Computed values

| Compound | Space group | Case | Functional | Remark | Result |
|---|---|---|---|---|---|
| diamond cubic silicon | Fd-3m | arsenic–vacancy defect pair (As_{Si}–V_{Si}), spin magnetic moments of 0 and 1 μB in charge states +1 and 0, respectively | r²SCAN | this method missed its lab check | (1+/0) donor level above the valence band 0.06 eV; donor ionization energy (1+/0) 0.72 eV |
| beta-silicon nitride | - | carbon dopant on a nitrogen site, at the N site with 3 Si neighbors (average distance 1.73 Å), spin moment 0 μB in the +1 charge state and 1 μB in the 0 charge state | r²SCAN | this method missed its lab check | (1+/0) donor level above the valence band 0.31 eV; donor ionization energy (1+/0) 4.68 eV |
| W_ad on free-standing ML 2H-MoSe2 | - | - | r2SCAN+rVV10 + spin-orbit coupling | the same atoms are lower as another defect; such values missed their lab check | (2+/1+) double donor level above the valence band -0.53 eV; (2+/1+) double donor level below the conduction band 2.00 eV; Fermi-level position of the +2/+1 charge-state transition, with the vacuum level as zero -6.01 eV; (1+/0) donor level above the valence band 0.32 eV; donor ionization energy (1+/0) 1.14 eV; Fermi-level position of the +1/0 charge-state transition, with the vacuum level as zero -5.16 eV |
| LiNbO3-type lithium tantalate | - | interstitial molybdenum | r2SCAN with HSE06 band edges | a lower state may be missing; less sure for a partly filled d or f shell; an unsure finite-size correction; the host's gap is unsure; the guest may have taken a host atom's site | (6+/5+) transition level above the valence band 2.40 eV; (6+/5+) transition level below the conduction band 3.04 eV; (5+/4+) transition level above the valence band 2.73 eV; (5+/4+) transition level below the conduction band 2.70 eV; (4+/3+) transition level above the valence band 3.10 eV; (4+/3+) transition level below the conduction band 2.34 eV |
| diamond (carbon) | - | substitutional indium dopant | G0W0 from r2SCAN + r2SCAN relaxation energies | not converged with the cell's size; the host's gap may be too narrow; not checked against measurements | acceptor ionization energy (0/1−) 1.86 eV |
| wurtzite gallium(III) nitride | - | interstitial iridium, ground-state configuration in each charge state | DD-r2SCAN | not checked against measurements | (3+/1+) transition level above the valence band 1.39 eV; ∂(ε(+3/+1) − E_VBM)/∂P 18 meV/GPa; pressure coefficient of EC − ε(+3/+1) 20 meV/GPa |
| N_O defect in a-In-Ga-Zn-O with a cation ratio of In:Ga:Zn = 5:1:6 | - | at the oxygen site bound to zinc at 2.02 and 2.03 Å and to indium at 2.17 and 2.19 Å prior to defect formation | r²SCAN | a learned potential made the glass; not checked against measurements, and a related check on crystals missed; one site in one model; in a larger cell the conduction band may take its electrons | (1+/1−) transition level above the valence band 0.84 eV |
| rhombohedral YOF | R-3m | B on F's site | DD-RSH-CAM | the carriers may be the host's own; a charge may not be stable; the host's gap may be too wide | (2−/3−) triple acceptor level above the valence band 7.27 eV; (2−/3−) triple acceptor level below the conduction band 1.26 eV; (3−/4−) transition level above the valence band 7.70 eV; (3−/4−) transition level below the conduction band 0.82 eV |
| Sn_S point defect in suspended monolayer 1T-SnS2 | - | - | dielectric-dependent range-separated hybrid r2SCAN | the same atoms are lower as another defect; such values missed their lab check | (2+/1+) double donor level above the valence band 1.28 eV; (2+/1+) double donor level below the conduction band 2.30 eV; Fermi-level position of the +2/+1 charge-state transition, with the vacuum level as zero -6.74 eV; (1+/0) donor level above the valence band 1.90 eV; donor ionization energy (1+/0) 1.69 eV; Fermi-level position of the +1/0 charge-state transition, with the vacuum level as zero -6.13 eV |
| periclase (magnesia) | - | interstitial nitrogen | DD-RSH-CAM | a lower state may be missing; the carriers may be the host's own; a charge may not be stable; the host's gap may be too wide; this method missed its lab check | (3+/1+) transition level above the valence band 2.01 eV; (3+/1+) transition level below the conduction band 6.52 eV |
| 4H-silicon carbide | - | boron–vacancy defect pair (B_{C}–V_{C}), ground-state configuration in each charge state | DD-r2SCAN | not checked against measurements | acceptor ionization energy (0/1−) 2.25 eV; ∂(ε(0/-1) − E_VBM)/∂P -4 meV/GPa; pressure coefficient of EC − ε(0/-1) 7 meV/GPa |
| Pd on Mo's site in free-standing monolayer 2H-MoS2 | - | - | r2SCAN+rVV10 + spin-orbit coupling | such values missed their lab check | (2+/1+) double donor level above the valence band -0.70 eV; (2+/1+) double donor level below the conduction band 2.43 eV; Fermi-level position of the +2/+1 charge-state transition, with the vacuum level as zero -6.82 eV; (1−/2−) double acceptor level above the valence band 2.33 eV; (1−/2−) double acceptor level below the conduction band -0.60 eV; Fermi-level position of the -1/-2 charge-state transition, with the vacuum level as zero -3.79 eV |